Calculated properties

HSE06 + SOC run on Ba3SrMg2Si4O14 (Cm), holes in the valence band (remark: The holes are so heavy that they may hop rather than move in bands, which the calculation assumes) finished: maximum power factor divided by relaxation time at 600 K = 13 ×10¹⁰ W/(m K² s), maximum power factor divided by relaxation time at 900 K = 12 ×10¹⁰ W/(m K² s)
r2SCAN + SOC run on 10H-SiC (P3m1), holes in the valence band finished: maximum power factor divided by relaxation time at 300 K = 11 ×10¹⁰ W/(m K² s), maximum power factor divided by relaxation time at 600 K = 29 ×10¹⁰ W/(m K² s)